First-principles data

An F atom (in C5H6F3O2; bonded to C; one of 3 alike) of reacted trifluoroacetylacetone (enol) (turned into C5H6F3O2 (with H from the slab, on Si)) on Si(100)-(2×1):H with H–Si–Si–H dimers (at a coverage of 0.85/nm²) was studied in r2SCAN ΔSCF on r2SCAN+rVV10 geometries (remark: not checked against measurements; other products may be lower), where its core-level F 1s binding-energy shift (relative to F bonded to C in gaseous Htfac) equals -1.67 eV, its initial-state part of the F 1s shift (relative to F bonded to C in gaseous Htfac) equals -0.11 eV and its final-state (screening) part of the F 1s shift (relative to F bonded to C in gaseous Htfac) equals -1.56 eV.
Within scalar-relativistic MP2, an isolated pair of neutral Cl and Ir atoms (lowest electronic state found, classical scattering by the repulsive part of the potential, by centre-of-mass energy) (remark: not checked against measurements) is found to have a diffusion cross section at 100 eV of 4.00 Å², a diffusion cross section at 300 eV of 2.58 Å², a diffusion cross section at 1000 eV of 1.41 Å² and a diffusion cross section at 3000 eV of 0.727 Å².
Within rev-vdW-DF2, B2H6 adsorbed on bare TiN(111), ending in Ti (coverage 1.08 per nm², reacted: split into 2 × BH2 (on Ti) and 2 × H (on Ti), 4 B-H bonds opened) (remark: the same calculation in r2SCAN+rVV10 missed its lab check; may include a change of the slab's magnetic state) is found to have a reactive adsorption energy relative to the gas-phase molecule (negative = exothermic) of -5.59 eV.
Within r2SCAN + Landauer transport, Mo-decorated Σ11 (113)[1-10] STGB of FCC Ir (substitutional (Ir replaced), solute loading 2.72 atoms per nm²) (remark: this method missed its lab check on pure metals' clean boundaries; the solute hardly binds there; the solute's site lies off the boundary plane; may not be converged) is found to have an additional specific resistance due to the solute of 0.117 fΩ m², a resistance-area product of 0.401 fΩ m², a mean reflection coefficient for electrons of 45.0 % and a Landauer conductance per unit cross-sectional area of 1.121 ×10¹⁵ S/m².
An In atom (bonded to 6 O at 2.06 to 2.34 Å) in amorphous In-Ga-Zn oxide (In:Ga:Zn = 4:1:1) (defect-free, quenched sample 3) was studied in r2SCAN with semicore states (remark: such values missed their lab check, which had only other elements; a learned potential made the glass), where its ¹¹⁵In NMR quadrupolar coupling parameter C_Q equals 285 MHz.
Within r2SCAN+rVV10, a free-standing (010) slab of polar orthorhombic (Pca21) Hf0.5Zr0.5O2 with 6 cation layers (c is the polar axis, cation planes alternate between Hf and Zr, 1×2 surface unit cell, nothing adsorbed) (remark: not checked against measurements; it may have no barrier to the lower form; only metastable) is found to have a surface stress f along the 5.06 Å cell axis (f > 0 for tension) of -2.25 N/m, a surface stress in the in-plane direction orthogonal to the 5.06 Å edge of the surface cell (positive values tensile) of 1.12 N/m and an absolute shear surface stress along the 5.06 Å lattice vector of 0.08 N/m.
(111) cleavage with Sb replacing Cu atoms at the fracture plane in cubic Cu (space group No. 225) (Sb coverage 4.52 atoms nm⁻² or 1 per 4 primitive 1×1 cells, no net cell charge, cleavage through a 2.06 Å interlayer gap) was studied in r2SCAN+rVV10 on r2SCAN geometries (remark: the same calculation in r2SCAN missed its lab check), where its change in relaxed ideal work of fracture per Sb atom (energy at the new surface minus that in the bulk, negative if embrittling) equals -2.08 eV and its change in relaxed work of separation ΔW_sep/W_sep,0 relative to the pure crystal equals -40.5 %.
the elementary step H2O* → OH* + H* on the Si termination of tetragonal MoSi2(112) at 7.3 nm⁻² O precoverage (1.24 nm² surface supercell) was studied in r2SCAN+rVV10//rev-vdW-DF2 (remark: not checked against measurements; the surface itself rearranges; the layer rearranges into a lower form than its reference; the layer has a lower arrangement that the search missed; may include a further rebuilding of the surface), where its reaction energy E_rxn, non-interacting separate adsorbates equals -1.64 eV.
A Si dangling bond (backed by three Si, a model of the Pb1 centre) near the interface of Si4O5N2/Si(001) (1.0 Å into the Si from interface 2, total charge 0, reaction: Si-H + H2O → Si-OH + H2) was studied in HISS + transition-state theory with a kT/h prefactor (remark: one path at one site in one model; the bonds that change differ from those named; not checked against measurements), where its base-10 logarithm of the zero-point-corrected forward rate in s⁻¹ at 125 °C equals -11.3 and its base-10 logarithm of the zero-point-corrected forward rate in s⁻¹ at 400 °C equals -1.2.
the nitrogen-on-oxygen substitutional defect in amorphous indium-gallium-zinc oxide (In:Ga:Zn molar ratio of 3:1:1) (in place of an O atom that was bonded to four In atoms at 2.10, 2.18, 2.23 and 2.40 Å) was studied in DFT (r2SCAN) (remark: a learned potential made the glass; not checked against measurements, and a related check on crystals missed; one site in one model), where its reaction energy for filling the oxygen vacancy with ½N2 (charge state 0 → -1, Fermi level at the CBM, negative if favorable) equals 0.16 eV and its reaction energy for filling the oxygen vacancy with ½N2 (charge state +2 → -1, Fermi level at the CBM, negative if favorable) equals 1.03 eV.
Within r2SCAN+rVV10, AlMe3 adsorbed on bare Mo(110) (coverage 0.89 per nm², intact) (remark: at best metastable, as a reacted form is lower in r2SCAN+rVV10) is found to have a shortest Al-Mo bond length between adsorbate and surface of 2.70 Å, a shortest C-Mo bond length between adsorbate and surface of 2.56 Å, a largest Δr(Al–C) upon adsorption of 0.064 Å and a largest Δr(C–H) upon adsorption of 0.034 Å.
Within DFT (r2SCAN), a Zn atom (bonded to 4 O; 3.30 Å from the defect) at interstitial H (charge -1; as H on metal; nearest metals Ga at 1.6 Å, Zn at 2.1 Å, Zn at 3.0 Å, In at 3.2 Å and Zn at 3.3 Å) in non-crystalline In–Ga–Zn oxide with [In]:[Ga]:[Zn] = 1:1:2 (remark: such values missed their lab check; a learned potential made the glass; usually not the lowest form at this charge; includes a lasting rearrangement of the glass) is found to have a ⁶⁷Zn quadrupolar coupling constant C_Q of 13.0 MHz and a quadrupolar asymmetry parameter η_Q of 0.79.